DFT results

cubic lithium bismuth oxide (Li$_3$BiO$_4$) [I$\bar{4}$3m, no. 217] (at the lattice parameters of Li$_3$NbO$_4$) was studied in r2SCAN, where its isotropic Poisson ratio (VRH) equals 0.299, its longitudinal wave velocity of the polycrystalline aggregate equals 5.776 km s⁻¹, its polycrystalline shear wave velocity equals 3.093 km s⁻¹ and its Θ$_D$ (elastic) equals 489.9 K. Pd6BBi2 [Fm-3m] was studied in PBEsol, where its isotropic Poisson ratio (VRH) equals 0.435, its longitudinal wave velocity of the polycrystalline aggregate equals 3.758 km s⁻¹, its polycrystalline shear wave velocity equals 1.272 km s⁻¹ and its Θ$_D$ (elastic) equals 170.4 K. tetragonal Ca$_2$CrO$_3$I [P4/nmm, no. 129] was studied in rVV10, where its isotropic Poisson ratio (VRH) equals 0.254. Within AM05, CuH [Fm-3m] (remark: doubtful) is found to have an isotropic Poisson ratio (VRH) of 0.345, a longitudinal wave velocity of the polycrystalline aggregate of 5.480 km s⁻¹, a polycrystalline shear wave velocity of 2.665 km s⁻¹ and a Θ$_D$ (elastic) of 467.1 K. Within BEEF-vdW, murdochite-type Mg$_6$MnO$_8$ is found to have an isotropic Poisson ratio (VRH) of 0.203, a longitudinal wave velocity of the polycrystalline aggregate of 8.697 km s⁻¹, a polycrystalline shear wave velocity of 5.306 km s⁻¹ and a Θ$_D$ (elastic) of 805.9 K. Within r2SCAN, orthorhombic VCo$_2$ intermetallic [Immm, no. 71] (at the lattice parameters of VPt$_2$) (remark: doubtful) is found to have an isotropic Poisson ratio (VRH) of 0.054, a longitudinal wave velocity of the polycrystalline aggregate of 4.154 km s⁻¹, a polycrystalline shear wave velocity of 2.852 km s⁻¹ and a Θ$_D$ (elastic) of 380.0 K. Ba2AlNbO6 [Fm-3m] was studied in PBEsol, where its isotropic Poisson ratio (VRH) equals 0.249, its longitudinal wave velocity of the polycrystalline aggregate equals 6.927 km s⁻¹, its polycrystalline shear wave velocity equals 4.003 km s⁻¹ and its Θ$_D$ (elastic) equals 570.3 K. As measured, Ni3Fe (phase not stated) has a Debye temperature of 400 K (calorimetric, approximate value, specific heat). Within PBEsol, Ni3Fe [P63/mmc] is found to have an isotropic Poisson ratio (VRH) of 0.308, a longitudinal wave velocity of the polycrystalline aggregate of 6.283 km s⁻¹, a polycrystalline shear wave velocity of 3.308 km s⁻¹ and a Θ$_D$ (elastic) of 501.4 K.